gas-phase reaction Ta(CH₃)(OH)₂Cl₂ + H₂O → Ta(OH)₃Cl₂ + CH₄ by transition-state theory with Eckart tunneling on ωB97M-V//ωB97X-D3(BJ) (remark: this method missed its lab check on rates) → log₁₀ reaction probability per collision (100 °C, high-pressure limit) -7.0, log₁₀ reaction probability per collision (200 °C, high-pressure limit) -6.5, log₁₀ reaction probability per collision (300 °C, high-pressure limit) -6.2, log₁₀ reaction probability per collision (400 °C, high-pressure limit) -5.9
protolytic cleavage of a ligand from SnCl₄ by HN(CH₃)₂ yielding Sn(N(CH₃)₂)Cl₃ and HCl in the gas phase by transition-state theory with Eckart tunneling on ωB97M-V//ωB97X-D3(BJ) (remark: this method missed its lab check on rates) → log₁₀ reaction probability per collision (100 °C, high-pressure limit) -10.3, log₁₀ reaction probability per collision (200 °C, high-pressure limit) -9.2, log₁₀ reaction probability per collision (300 °C, high-pressure limit) -8.5, log₁₀ reaction probability per collision (400 °C, high-pressure limit) -8.0
the gas-phase protolysis VCl4 + HN(CH3)2 → V(N(CH3)2)Cl3 + HCl by transition-state theory with Eckart tunneling on ωB97M-V//ωB97X-D3(BJ) (remark: this method missed its lab check on rates) → log₁₀ reaction probability per collision (100 °C, high-pressure limit) -8.2, log₁₀ reaction probability per collision (200 °C, high-pressure limit) -7.5, log₁₀ reaction probability per collision (300 °C, high-pressure limit) -7.0, log₁₀ reaction probability per collision (400 °C, high-pressure limit) -6.6
the gas-phase ligand exchange WO2Cl2 + BBr3 → WO2BrCl + BBr2Cl by transition-state theory with Eckart tunneling on ωB97M-V//ωB97X-D3(BJ) (remark: not checked against measurements) → log₁₀ reaction probability per collision (100 °C, high-pressure limit) -10.2, log₁₀ reaction probability per collision (200 °C, high-pressure limit) -9.3, log₁₀ reaction probability per collision (300 °C, high-pressure limit) -8.7, log₁₀ reaction probability per collision (400 °C, high-pressure limit) -8.3
gas-phase ligand exchange Mo(CH2CHCH2)Cp(CO)2 + AlI3 → MoCpI(CO)2 + Al(CH2CHCH2)I2 by transition-state theory with Eckart tunneling on ωB97M-V//ωB97X-D3(BJ) (remark: not checked against measurements) → log₁₀ reaction probability per collision (100 °C, high-pressure limit) -14.1, log₁₀ reaction probability per collision (200 °C, high-pressure limit) -10.8, log₁₀ reaction probability per collision (300 °C, high-pressure limit) -9.6, log₁₀ reaction probability per collision (400 °C, high-pressure limit) -9.1
gas-phase abstraction Mo((CH3)3CN)2Cl2 + SiCl3 → Mo((CH3)3CN)2Cl + SiCl4 by transition-state theory with Eckart tunneling on ωB97M-V//ωB97X-D3(BJ) (remark: not checked against measurements; overstated, as the saddle lies below the reactants) → log₁₀ reaction probability per collision (100 °C, high-pressure limit) -6.7, log₁₀ reaction probability per collision (200 °C, high-pressure limit) -6.7, log₁₀ reaction probability per collision (300 °C, high-pressure limit) -6.7, log₁₀ reaction probability per collision (400 °C, high-pressure limit) -6.7
gas-phase reaction MoOCl₃ + (CH₃)₃CNH₂ → MoO((CH₃)₃CNH)Cl₂ + HCl by transition-state theory with Eckart tunneling on ωB97M-V//ωB97X-D3(BJ) (remark: this method missed its lab check on rates; the pair may be trapped as a complex) → log₁₀ reaction probability per collision (100 °C, high-pressure limit) -9.5, log₁₀ reaction probability per collision (200 °C, high-pressure limit) -8.9, log₁₀ reaction probability per collision (300 °C, high-pressure limit) -8.4, log₁₀ reaction probability per collision (400 °C, high-pressure limit) -8.1
gas-phase addition pathway from Ta((CH₃)₃CN)(N(CH₃)₂)3 + SiH₄ to Ta((CH₃)₃CNH)(N(CH₃)₂)3(SiH₃) by transition-state theory with Eckart tunneling on ωB97M-V//ωB97X-D3(BJ) (remark: not checked against measurements; may be far slower at low pressure) → log₁₀ reaction probability per collision (100 °C, high-pressure limit) -20.7, log₁₀ reaction probability per collision (200 °C, high-pressure limit) -17.3, log₁₀ reaction probability per collision (300 °C, high-pressure limit) -15.0, log₁₀ reaction probability per collision (400 °C, high-pressure limit) -13.3
gas-phase reaction (cod)Rh(acac) + SiHCl₃ → (cod)Rh(SiCl₃) + acacH, Hacac: acetylacetone (enol), acac: acetylacetonate, cod: 1,5-cyclooctadiene by transition-state theory with Eckart tunneling on ωB97M-V//ωB97X-D3(BJ) (remark: not checked against measurements) → log₁₀ reaction probability per collision (100 °C, high-pressure limit) -14.5, log₁₀ reaction probability per collision (200 °C, high-pressure limit) -12.6, log₁₀ reaction probability per collision (300 °C, high-pressure limit) -11.3, log₁₀ reaction probability per collision (400 °C, high-pressure limit) -10.4
formation of IrHCl₂(CO)₂ from IrCl(CO)₂ and HCl by gas-phase oxidative addition by transition-state theory with Eckart tunneling on ωB97M-V//ωB97X-D3(BJ) (remark: this method missed its lab check on rates; overstated, as the saddle lies below the reactants; may be far slower at low pressure) → log₁₀ reaction probability per collision (100 °C, high-pressure limit) -0.7, log₁₀ reaction probability per collision (200 °C, high-pressure limit) -1.3, log₁₀ reaction probability per collision (300 °C, high-pressure limit) -1.7, log₁₀ reaction probability per collision (400 °C, high-pressure limit) -2.0
gas-phase reaction Zr(CH₃O)₂Cl₂ + CH₃OH → Zr(CH₃O)₃Cl + HCl by transition-state theory with Eckart tunneling on ωB97M-V//ωB97X-D3(BJ) (remark: this method missed its lab check on rates) → log₁₀ reaction probability per collision (100 °C, high-pressure limit) -6.9, log₁₀ reaction probability per collision (200 °C, high-pressure limit) -6.6, log₁₀ reaction probability per collision (300 °C, high-pressure limit) -6.4, log₁₀ reaction probability per collision (400 °C, high-pressure limit) -6.2
gas-phase reaction TiBr₃I + HI → TiBr₂I₂ + HBr by transition-state theory with Eckart tunneling on ωB97M-V//ωB97X-D3(BJ) (remark: this method missed its lab check on rates) → log₁₀ reaction probability per collision (100 °C, high-pressure limit) -13.9, log₁₀ reaction probability per collision (200 °C, high-pressure limit) -11.7, log₁₀ reaction probability per collision (300 °C, high-pressure limit) -10.2, log₁₀ reaction probability per collision (400 °C, high-pressure limit) -9.1
gas-phase reaction Nb(NH₂)F₄ + NH₃ → Nb(NH₂)₂F₃ + HF by transition-state theory with Eckart tunneling on ωB97M-V//ωB97X-D3(BJ) (remark: this method missed its lab check on rates) → log₁₀ reaction probability per collision (100 °C, high-pressure limit) -12.3, log₁₀ reaction probability per collision (200 °C, high-pressure limit) -10.6, log₁₀ reaction probability per collision (300 °C, high-pressure limit) -9.4, log₁₀ reaction probability per collision (400 °C, high-pressure limit) -8.6
gas-phase ligand exchange Nb((CH3)3CN)(N(CH3)2)3 + BCl3 → Nb((CH3)3CN)(N(CH3)2)2Cl + BCl2N(CH3)2 by transition-state theory with Eckart tunneling on ωB97M-V//ωB97X-D3(BJ) (remark: not checked against measurements; in ωB97M-V at 300 °C it's limited by collisions, so only an upper bound; overstated, as the saddle lies below the reactants) → log₁₀ reaction probability per collision (100 °C, high-pressure limit) 0.0, log₁₀ reaction probability per collision (200 °C, high-pressure limit) 0.0, log₁₀ reaction probability per collision (300 °C, high-pressure limit) 0.0, log₁₀ reaction probability per collision (400 °C, high-pressure limit) 0.0
the gas-phase ligand exchange RhF6 + SiCl4 → RhClF5 + SiCl3F by transition-state theory with Eckart tunneling on ωB97M-V//ωB97X-D3(BJ) (remark: not checked against measurements; in ωB97M-V at 300 °C it's limited by collisions, so only an upper bound; overstated, as the saddle lies below the reactants; a second search found a slower path, over a saddle) → log₁₀ reaction probability per collision (100 °C, high-pressure limit) 0.0, log₁₀ reaction probability per collision (200 °C, high-pressure limit) 0.0, log₁₀ reaction probability per collision (300 °C, high-pressure limit) 0.0, log₁₀ reaction probability per collision (400 °C, high-pressure limit) -0.1
gas-phase addition Mo((CH3)3CN)2(N(CH3)2)2 + BH3 → MoH(BH2NC(CH3)3)((CH3)3CN)(N(CH3)2)2 by transition-state theory with Eckart tunneling on ωB97M-V//ωB97X-D3(BJ) (remark: not checked against measurements; in ωB97M-V at 300 °C it's limited by collisions, so only an upper bound; overstated, as the saddle lies below the reactants; may be far slower at low pressure; the pair may be trapped as a complex) → log₁₀ reaction probability per collision (100 °C, high-pressure limit) 0.0, log₁₀ reaction probability per collision (200 °C, high-pressure limit) 0.0, log₁₀ reaction probability per collision (300 °C, high-pressure limit) -0.1, log₁₀ reaction probability per collision (400 °C, high-pressure limit) -0.3
vapor-phase ligand metathesis of InCl₃ with SiH₂I₂ giving InCl₂I and SiH₂ClI by transition-state theory with Eckart tunneling on ωB97M-V//ωB97X-D3(BJ) (remark: not checked against measurements) → log₁₀ reaction probability per collision (100 °C, high-pressure limit) -8.9, log₁₀ reaction probability per collision (200 °C, high-pressure limit) -8.2, log₁₀ reaction probability per collision (300 °C, high-pressure limit) -7.7, log₁₀ reaction probability per collision (400 °C, high-pressure limit) -7.4
gas-phase reaction B(CH₃)₂(OCH₃) + CH₃OH → B(CH₃)(OCH₃)₂ + CH₄ by transition-state theory with Eckart tunneling on ωB97M-V//ωB97X-D3(BJ) (remark: this method missed its lab check on rates) → log₁₀ reaction probability per collision (100 °C, high-pressure limit) -21.6, log₁₀ reaction probability per collision (200 °C, high-pressure limit) -18.4, log₁₀ reaction probability per collision (300 °C, high-pressure limit) -16.2, log₁₀ reaction probability per collision (400 °C, high-pressure limit) -14.6
silyl-transfer reaction SiH₂I₂ + SiHCl₃ → SiHI₂SiCl₃ + H₂ in the gas phase by transition-state theory with Eckart tunneling on ωB97M-V//ωB97X-D3(BJ) (remark: not checked against measurements) → log₁₀ reaction probability per collision (100 °C, high-pressure limit) -43.6, log₁₀ reaction probability per collision (200 °C, high-pressure limit) -35.6, log₁₀ reaction probability per collision (300 °C, high-pressure limit) -30.3, log₁₀ reaction probability per collision (400 °C, high-pressure limit) -26.5
gas-phase silylation MoH2(EtCp)2 + SiH4 → MoH(EtCp)2(SiH3) + H2 by transition-state theory with Eckart tunneling on ωB97M-V//ωB97X-D3(BJ) (remark: not checked against measurements) → log₁₀ reaction probability per collision (100 °C, high-pressure limit) -33.4, log₁₀ reaction probability per collision (200 °C, high-pressure limit) -27.5, log₁₀ reaction probability per collision (300 °C, high-pressure limit) -23.5, log₁₀ reaction probability per collision (400 °C, high-pressure limit) -20.7
the gas-phase protolysis VOCl3 + N2H4 → VO(NH2NH)Cl2 + HCl by transition-state theory with Eckart tunneling on ωB97M-V//ωB97X-D3(BJ) (remark: this method missed its lab check on rates; overstated, as the saddle lies below the reactants) → log₁₀ reaction probability per collision (100 °C, high-pressure limit) -4.2, log₁₀ reaction probability per collision (200 °C, high-pressure limit) -4.6, log₁₀ reaction probability per collision (300 °C, high-pressure limit) -4.8, log₁₀ reaction probability per collision (400 °C, high-pressure limit) -5.0
gas-phase ligand exchange Al(CH3CH(CH3)O)(CH3)2 + SiCl(CH3)3 → Al(CH3CH(CH3)O)(CH3)Cl + Si(CH3)4 by transition-state theory with Eckart tunneling on ωB97M-V//ωB97X-D3(BJ) (remark: not checked against measurements) → log₁₀ reaction probability per collision (100 °C, high-pressure limit) -18.9, log₁₀ reaction probability per collision (200 °C, high-pressure limit) -16.4, log₁₀ reaction probability per collision (300 °C, high-pressure limit) -14.8, log₁₀ reaction probability per collision (400 °C, high-pressure limit) -13.7
PH₃ oxidative addition to [Ru(dmbd)(CO)₂] forming [RuH(dmbd)(PH₂)(CO)₂] in the gas phase, dmbd: 2,3-dimethylbutadiene by transition-state theory with Eckart tunneling on ωB97M-V//ωB97X-D3(BJ) (remark: this method missed its lab check on rates; a lower saddle may exist; overstated, as the saddle lies below the reactants; may be far slower at low pressure; the pair may be trapped as a complex) → log₁₀ reaction probability per collision (100 °C, high-pressure limit) -0.1, log₁₀ reaction probability per collision (200 °C, high-pressure limit) -0.5, log₁₀ reaction probability per collision (300 °C, high-pressure limit) -1.2, log₁₀ reaction probability per collision (400 °C, high-pressure limit) -1.7
gas-phase protolysis Cu(dmap)2 + CH3OH → Cu(CH3O)(dmap) + Hdmap, Hdmap: 1-dimethylamino-2-propanol, dmap: 1-dimethylamino-2-propoxide by transition-state theory with Eckart tunneling on ωB97M-V//ωB97X-D3(BJ) (remark: this method missed its lab check on rates; in ωB97M-V at 300 °C it's limited by the products' separation, so only an upper bound; overstated, as the saddle lies below the reactants) → log₁₀ reaction probability per collision (100 °C, high-pressure limit) -10.3, log₁₀ reaction probability per collision (200 °C, high-pressure limit) -7.6, log₁₀ reaction probability per collision (300 °C, high-pressure limit) -6.0, log₁₀ reaction probability per collision (400 °C, high-pressure limit) -5.5
gas-phase protolysis MoCp2Cl2 + CH3OH → Mo(CH3O)Cp2Cl + HCl by transition-state theory with Eckart tunneling on ωB97M-V//ωB97X-D3(BJ) (remark: this method missed its lab check on rates) → log₁₀ reaction probability per collision (100 °C, high-pressure limit) -18.9, log₁₀ reaction probability per collision (200 °C, high-pressure limit) -16.2, log₁₀ reaction probability per collision (300 °C, high-pressure limit) -14.3, log₁₀ reaction probability per collision (400 °C, high-pressure limit) -13.1
gas-phase silylation Cu(iPr-amd) + Si2H6 → Cu(SiH3) + SiH3N(C(CH3)(NCH(CH3)2))(CH(CH3)2), iPr-amd: N,N'-diisopropylacetamidinate by transition-state theory with Eckart tunneling on ωB97M-V//ωB97X-D3(BJ) (remark: not checked against measurements; overstated, as the saddle lies below the reactants) → log₁₀ reaction probability per collision (100 °C, high-pressure limit) -0.9, log₁₀ reaction probability per collision (200 °C, high-pressure limit) -2.0, log₁₀ reaction probability per collision (300 °C, high-pressure limit) -2.7
gas-phase ligand exchange WH2Cp2 + Al(N(CH3)2)3 → WH(N(CH3)2)Cp2 + AlH(N(CH3)2)2 by transition-state theory with Eckart tunneling on ωB97M-V//ωB97X-D3(BJ) (remark: not checked against measurements) → log₁₀ reaction probability per collision (100 °C, high-pressure limit) -22.5, log₁₀ reaction probability per collision (200 °C, high-pressure limit) -19.3, log₁₀ reaction probability per collision (300 °C, high-pressure limit) -17.2, log₁₀ reaction probability per collision (400 °C, high-pressure limit) -15.7
gas-phase reaction Ti(CH₃)Cl₃ + CH₃OH → Ti(CH₃O)(CH₃)Cl₂ + HCl by transition-state theory with Eckart tunneling on ωB97M-V//ωB97X-D3(BJ) (remark: this method missed its lab check on rates) → log₁₀ reaction probability per collision (100 °C, high-pressure limit) -7.3, log₁₀ reaction probability per collision (200 °C, high-pressure limit) -6.8, log₁₀ reaction probability per collision (300 °C, high-pressure limit) -6.5, log₁₀ reaction probability per collision (400 °C, high-pressure limit) -6.2
protolytic cleavage of a ligand from HfI₄ by (CH₃)₂NNH₂ yielding Hf(CH₃N(CH₃)NH)I3 and HI in the gas phase by transition-state theory with Eckart tunneling on ωB97M-V//ωB97X-D3(BJ) (remark: this method missed its lab check on rates) → log₁₀ reaction probability per collision (100 °C, high-pressure limit) -6.3, log₁₀ reaction probability per collision (200 °C, high-pressure limit) -6.2, log₁₀ reaction probability per collision (300 °C, high-pressure limit) -6.2, log₁₀ reaction probability per collision (400 °C, high-pressure limit) -6.1
gas-phase reaction TiCl₃F + HCl → TiCl₄ + HF by transition-state theory with Eckart tunneling on ωB97M-V//ωB97X-D3(BJ) (remark: this method missed its lab check on rates) → log₁₀ reaction probability per collision (100 °C, high-pressure limit) -12.8, log₁₀ reaction probability per collision (200 °C, high-pressure limit) -11.0, log₁₀ reaction probability per collision (300 °C, high-pressure limit) -9.7, log₁₀ reaction probability per collision (400 °C, high-pressure limit) -8.9
addition MoO₂(acac)2(g) + CH₃OH(g) → MoO(CH₃O)(acac)2(OH)(g), acac: acetylacetonate by transition-state theory with Eckart tunneling on ωB97M-V//ωB97X-D3(BJ) (remark: not checked against measurements; part of the path wasn't followed, so the barrier may be higher; may be far slower at low pressure) → log₁₀ reaction probability per collision (100 °C, high-pressure limit) -19.0, log₁₀ reaction probability per collision (200 °C, high-pressure limit) -16.4, log₁₀ reaction probability per collision (300 °C, high-pressure limit) -14.6, log₁₀ reaction probability per collision (400 °C, high-pressure limit) -13.3
gas-phase ligand exchange Ir(acac)(cod) + AlCl3 → Ir(cod)Cl + Al(acac)Cl2, acac: acetylacetonate, cod: 1,5-cyclooctadiene by transition-state theory with Eckart tunneling on ωB97M-V//ωB97X-D3(BJ) (remark: not checked against measurements; a lower saddle may exist; overstated, as the saddle lies below the reactants) → log₁₀ reaction probability per collision (100 °C, high-pressure limit) -2.9, log₁₀ reaction probability per collision (200 °C, high-pressure limit) -3.6, log₁₀ reaction probability per collision (300 °C, high-pressure limit) -4.0, log₁₀ reaction probability per collision (400 °C, high-pressure limit) -4.3